Computed values

The 36 In atoms in amorphous oxide with a metal composition of In:Ga:Zn = 3:2:1 (pristine structure from quench run 1) was studied in r²SCAN (remark: not checked against measurements; a learned potential made the glass), where its mean In 1s core-level binding-energy shift in the initial-state approximation for the 17 sites bonded to 5 O, with respect to the mean of all In sites equals 0.08 eV and its mean In 1s core-level binding-energy shift in the initial-state approximation for the 19 sites bonded to 6 O, with respect to the mean of all In sites equals -0.07 eV.

The 24 In atoms in amorphous InGaZnO4 quenched at 3 K/ps (pristine structure from quench run 7) was studied in r²SCAN (remark: not checked against measurements; a learned potential made the glass), where its mean In 1s core-level binding-energy shift in the initial-state approximation for the 9 sites bonded to 5 O, with respect to the mean of all In sites equals 0.15 eV and its mean In 1s core-level binding-energy shift in the initial-state approximation for the 13 sites bonded to 6 O, with respect to the mean of all In sites equals -0.11 eV.